Simulation summary

* La2AsTe (P4/mmm): GGA-PBE formation enthalpy -1.57 eV atom⁻¹
* RbBa2PdH5 (I4/mcm): r²SCAN net magnetic moment μ 0.00 μ_B/atom